r2SCAN+rVV10 gives polar orthorhombic (Pca21) HfO2 (clamped to the polar phase's (011) plane at +2% biaxial strain, in its own lowest orientation) an average Bader charge of Hf of 2.73 e and an average Bader charge of O of -1.37 e.
r2SCAN+rVV10 predicts that t-phase Hf0.5Zr0.5O2 (space group P42/nmc) (Hf16Zr16O64 SQS supercell, one configuration, matched to the polar phase's (111) plane at 0% biaxial strain, own lowest-energy orientation) has an average Bader charge of Hf of 2.74 e, an average Bader charge of Zr of 2.70 e and an average Bader charge of O of -1.36 e.